| Crystal | Space group | System | Method | Average volume per atom [Å3/atom] |
|---|---|---|---|---|
| ZrPd5 | Cmmm | - | EAM (force field) | 16.3 |
| ordered RhBiSe₀.₇₅S₀.₂₅ | R3, rhombohedral | uniaxial strain ε = +1.6% along [112̄0] | PET-OMAD-S (machine-learned potential) | 20.4 |
| CdZn₃SiO₆ | R3m, rhombohedral | - | r²SCAN | 11.3 |
| WCr₂ | Fmmm, orthorhombic | - | PBEsol | 12.8 |